Computed values

## Hf2ZrS2Se4, neutral S antisite on the Se site (next to 2 Hf and 1 Zr) in a sheet, calculated in a cell of 27 atoms
GGA-PBEsol results
electron affinity: 5.2 eV

## GaBiTe2(10-10) surface in R-3m, slab thickness = 5.1 Å
HSE06 results
electron affinity: 4.2 eV

## TeSe(001) surface in P212121, slab thickness = 5.6 Å
HSE12s results
remark: doubtful: this k-mesh is coarse for a metal
electron affinity: 3.5 eV

## ordered GeSe0.75Te0.25 in P21/m, 2D slab, 2 monolayers
HSE06 results
electron affinity: 3.4 eV

## MnSn2O2Cl2 in C2/m, 2D slab, 2 monolayers
r²SCAN+rVV10 results
remark: not the ground state
electron affinity: 3.5 eV

## In3Ga3SeTe5 in Cm, 2D slab, 2 monolayers
HISS results
remark: doubtful
electron affinity: 3.5 eV

## LiUN2(001) surface in I41/amd, slab thickness = 5.5 Å
r²SCAN results
electron affinity: 1.7 eV

## InSe3 in P1, 2D slab, 1-layer-thick film
HSE06+D3 results
remark: doubtful
electron affinity: 3.8 eV